| crystal | symmetry | case | theory | remark | result |
|---|---|---|---|---|---|
| monoclinic ZrO2 | P21/c | F on O's site next to Ga on Zr's site, charge 0, on the O site with 3 Zr at 2.05 to 2.16 Å | DFT-r2SCAN | such values missed their lab check | O 1s ΔBE (initial state, defective minus perfect crystal, 2-atom average at 2.1 Å from the defect center) -0.06 eV; initial-state O 1s BE shift vs. pristine bulk (one atom at 2.4 Å from the defect center, lower-valued of 2 distinct environments there) -0.47 eV; initial-state ΔE$_{B}$(O 1s) w.r.t. perfect crystal (one atom at r = 2.4 Å from defect center, higher-valued of 2 site types at this r) -0.15 eV; O 1s E$_{B}$(defective) − E$_{B}$(pristine) in the initial-state picture for an atom 2.6 Å from the defect centre -0.03 eV; O 1s E$_{B}$(defective) − E$_{B}$(pristine) in the initial-state picture for an atom 3.1 Å from the defect centre 0.09 eV; initial-state O 1s BE shift vs. pristine bulk (one atom at 3.3 Å from the defect center, lower-valued of 2 distinct environments there) 0.00 eV |
| wurtzite AlN | - | technetium substituting for aluminum (TcAl), charge +1, spin 1/2, about Cs symmetry, nucleus: Tc with 4 N at 1.90 to 2.07 Å, part of the defect and with the most spin | PBEsol on HSE06 geometries | not checked against measurements | eQV_zz/h for the technetium-99 nucleus -40.7 MHz |
| bare Rh(111) | - | O atom (bonded to C and Ti, and to Rh of the surface; one of 3 alike) of intact adsorbed Ti(OMe)4, coverage 1.01 per nm² | RPBE ΔSCF on r2SCAN+rVV10 geometries | its lab check passed, but had no case like this | O 1s core-level binding energy relative to E$_{F}$ (calibrated against one experimental peak) 530.79 eV |
| 4H-SiC | #186 | complex formed by fluorine substituting for carbon and vanadium substituting for silicon, 4H polytype, charge +2, spin 1, on the hexagonal site of C and the quasi-cubic site of Si, about C1 symmetry, nucleus: V with 3 C at 1.99 to 2.03 Å and 1 F at 2.06 Å, part of the defect and with the most spin | r2SCAN on HSE06 geometries | transition-metal guests' couplings missed their lab check; the orbital term is left out, and may be large | isotropic hyperfine constant a$_{iso}$ of vanadium-51 -28.7 MHz; ⁵¹V anisotropic hyperfine coupling constant b (A$_{∥}$ = A$_{iso}$ + 2b) 12.6 MHz |
| 2H-MoS$_{2}$ | - | chlorine-hydrogen pair ($\mathrm{Cl_{S}}$–$\mathrm{H_{i}}$), 2H polytype, at the measured lattice, charge -1, Cs symmetry, local vibrational mode: the 3rd highest of 4 | RPBE | - | harmonic frequency calculated in the 72-atom host supercell with one k-point 767 1/cm |
| GaAs | #216 | As vacancy at the Ga core of the Lomer edge dislocation, Burgers vector 1/2⟨110⟩, line along ⟨110⟩, glide plane (001), core structure: 5/7 ring, one defect per 16.0 Å of line | DFT-r2SCAN | not checked against measurements; the crystal between the cell's cores is strongly sheared | bulk defect level (+1/-1) above E$_{v}$ 0.57 eV; bulk defect level (-1/-3) above E$_{v}$ 0.81 eV |
| Y_Hf in the TiN(001)/m-HfO$_{2}$(010)/TiN(001) stack with 7.5 excess O per nm² | - | 7-fold O-coordinated site in m-HfO$_{2}$, 3.1 Å from the electrode's outermost plane at interface 1, 9.4×10¹³ cm⁻² | LAK | one site in one model; includes a wider rearrangement of the stack; only its sign was checked against measurements | Δφ$_{bn}$ (positive if EWF rises) 0.14 eV |
| wet-etch scission of the Si-N bond in the silicon-rich nitride cluster Si(SiH$_{3}$)$_{2}$(NH$_{2}$)-NHSiH$_{3}$ by HF$_{2}$⁻ | - | associative pathway, 3 additional explicit waters, etchant concentration 1 mol/L | ωB97M-V/C-PCM//B3LYP-D4 | this method missed its lab check; probably overstates the barrier, as another protonated group would leave first; ωB97M-V's Si-N barriers are far below those from measured etch rates | Gibbs free energy of activation ΔG‡ at 25 °C for the greatest climb from the reactants or any previously reached minimum 45.9 kJ mol⁻¹; log₁₀(k$_{TST}$/s⁻¹) per bond (25 °C, [etchant] = 1 M) 4.8 |
| alpha-Al2O3 | R-3c | C on O's site next to Zn on Al's site, charge +1, C1 symmetry | DFT-r2SCAN | - | average C–O bond length over 2 bonds to the defect C 1.560 Å; net integrated spin magnetization 0 Bohr magnetons |
| α-cristobalite SiO$_{2}$(101) slab with single (Q3) silanols at a coverage of 4.9 nm⁻² | - | surface O atom (bonded to Si, and to Mn of the adsorbate; accepting an H bond from O; 0.4 Å below the adsorbate-free surface's top heavy atom) beside the adsorbed product of the step O-H* + Mn(EtCp)2 → O-Mn(EtCp)* + EtCpH, adsorbed at an areal density of 0.61/nm² | HSE06 ΔSCF on r2SCAN+rVV10 geometries | its lab check passed, but had no case like this; the product may have lower forms | O 1s BE (vs. E$_{vac}$ of the adsorbate-free surface, one-point calibration to experiment) 536.14 eV; O 1s core-level shift with respect to the substrate line -1.81 eV |
| pristine Ir(111) | - | Ta atom (bonded to 5 F, and to Ir of the surface) of intact adsorbed TaF5, adsorbed at an areal density of 0.98/nm² | PBEsol ΔSCF on r2SCAN+rVV10 geometries | not checked against measurements; less sure for a transition metal in a compound | E$_{B}$(Ta 4f7/2) + Φ(adsorbate-free surface) − E$_{B}$(Ta 4f7/2 of Ta bonded to 5 F in gas-phase TaF$_{5}$) -4.03 eV |
| rock salt Zn0.67Mg0.33O with Se on 8.33% of the anion sites | - | zero pressure, one Zn$_{32}$Mg$_{16}$O$_{44}$Se$_{4}$ SQS | DFT (LDA) | not checked against measurements | unit-cell parameter a 4.326 Å |